{"formula": "freestanding (101)-oriented Hf0.5Zr0.5O2 thin film 8 cation layers thick, cut from the ferroelectric orthorhombic Pca2_1 phase", "case": "polar axis c, Hf and Zr in alternate planes, at -1.5% biaxial strain, bare, faces named by its polarization as cut", "xc": "r2SCAN+rVV10", "remark": "not checked against measurements; the film left that phase as it relaxed, and what it became depends on the search", "half the slab's total excess 2D stress along the 4.96 Å lattice vector (tensile positive) [N/m]": -2.80, "excess in-plane normal force per unit width per face perpendicular to the 4.96 Å cell edge (positive in tension) [N/m]": 8.53, "absolute excess shear stress per surface along the 4.96 Å lattice vector [N/m]": 0.03}
{"formula": "surface reaction Al(CH3)2(ads) + WBr5(ads) → Al(CH3)2Br(ads) + WBr4(ads) on W(110)", "xc": "harmonic transition-state theory on optB88-vdW//rev-vdW-DF2", "remark": "the same calculation in rev-vdW-DF2 missed its lab check on barriers; close to its periodic image, so may depend on the cell's size; only an estimate, as no saddle converged; a reactant or product has no intact minimum", "log10 of the forward rate constant in s⁻¹ at 200 °C, per site at unit coverages": 13.0, "log10 of the forward rate constant in s⁻¹ at 300 °C, per site at unit coverages": 13.1, "log10 of the forward rate constant in s⁻¹ at 400 °C, per site at unit coverages": 13.1}
{"formula": "wurtzite GaN with Sc on 33.3% of the cation sites", "case": "(0001) film at -1% biaxial strain, one quasi-random Ga32Sc16N48 cell, uniform polarization reversal through the layered hexagonal structure", "xc": "DFT-r2SCAN", "remark": "not checked against measurements", "barrier height for polarization switching [meV per formula unit]": 381.8, "reaction energy of polarization switching, E_final − E_initial, without dopant rearrangement [meV per formula unit]": 0.7}
{"formula": "non-crystalline SiO2", "case": "reaction Si-O + H2 → Si-H + H-O of one molecule with one Si-O bond, mean over 3 typical bonds", "xc": "rev-vdW-DF2 on r2SCAN+rVV10 geometries", "remark": "barely checked against measurements; a learned potential made the glass; probably about 0.2 eV too low, to judge by coupled cluster on molecules", "energy of the transition state with respect to the separated reactants (free molecule and glass) [eV]": 2.57, "ΔE‡ relative to the molecule's lowest minimum beside the bond [eV]": 2.66}
{"formula": "bare buckled-dimer Si(100)-p(2×2) + Cl (1.7 nm⁻²)", "case": "recoil ejection of Cl from the surface, kick along the outward normal to the Cl atom, which has 1 Cl-Si bond to the surface and is outermost, 1.18 nm² cell at 0 K", "xc": "DFT-r2SCAN", "remark": "this method missed its lab check on differences between elements' cohesive energies", "neutral Cl removal energy at frozen geometry [eV]": 4.09}
{"formula": "wurtzite Al0.75Sc0.25N with Ga on 8.33% of the cation sites", "case": "stress-free, one quasi-random Al32Sc12Ga4N48 cell", "xc": "r2SCAN+rVV10", "average Born effective charge of N perpendicular to the c axis [e]": -2.71, "average Born effective charge of N along the c axis [e]": -2.86}
{"formula": "barium-doped Hf0.5Zr0.5O2 in the polar Pca2_1 phase, Ba on 6.25% of cation sites with compensating V_O on 3.12% of O sites", "case": "(111) film at +2% biaxial strain, one quasi-random Hf15Zr15Ba2O62 cell, single domain, axis 1 the long one and 3 along the polarization as counted from fluorite", "xc": "DFT-r2SCAN", "remark": "not checked against measurements; the polar phase is strongly distorted", "elastic constant C44 [GPa]": 71, "elastic constant C55 [GPa]": 21, "elastic constant C66 [GPa]": 47}
{"formula": "sinoite (disilicon dinitride oxide)", "case": "C–vacancy complex (C_{N}–v_{O}), charge +2, spin 1/2, about C1 symmetry, nucleus: O with 2 Si at 1.61 to 1.63 Å, 2.77 Å from the atom with the most spin", "xc": "r2SCAN on HSE06 geometries", "nuclear quadrupole coupling constant of ¹⁷O [MHz]": -4.84, "net spin within the atom's Voronoi cell [electrons]": 0.024}
{"formula": "bare Ru(0001)", "case": "F atom (in F3S; bonded to S; one of 3 alike) of reacted SF6 (split into F3S (on Ru) and 3 × F (on Ru)), coverage 0.99 per nm²", "xc": "r2SCAN ΔSCF on r2SCAN+rVV10 geometries", "remark": "its lab check passed, but had no case like this; other products may be lower", "binding energy of the F 1s photoemission line (zero at the Fermi level, calibrated using one measured line) [eV]": 686.09}
{"formula": "a bilayer of α-In2Se3 (fourfold side down) on α-In2Se3 (fourfold side up) sliding from AcBbA BcCaB to AcBbA CaAbC stacking", "case": "at -4% biaxial strain, sites lettered from the bottom, anions in capitals", "xc": "optB86b-vdW", "remark": "not checked against measurements; a layer's own planes slip at some shifts, so it may keep its form only by symmetry; sensitive to the choice of valence shells; a change to the β form may be easier than sliding", "interlayer sliding barrier [meV per unit cell]": 16.12, "E_barrier/A for interlayer sliding [meV Å⁻²]": 1.233}
{"formula": "gas-phase ion-pair formation e⁻ + GaHMe2 → GaHMe⁺ + CH3⁻ + e⁻", "xc": "CCSD(T)//ωB97X-D3(BJ)", "remark": "not checked against measurements", "reaction threshold energy from thermochemistry at 0 K [eV]": 9.64}
{"formula": "bare monoclinic HfO2(-111)", "case": "one impact of a neutral 50 eV Ar atom, incident along the normal, on a line that passes 0.80 Å from O 1.2 Å below the top and 1.59 Å from Hf 1.2 Å below the top, slab at 0 K, at the moment of the greatest force on the projectile", "xc": "RPBE on r2SCAN geometries", "remark": "not checked against measurements; one trajectory, not a mean", "potential energy V (zero for the slab at rest with the projectile far away) [eV]": 22.21}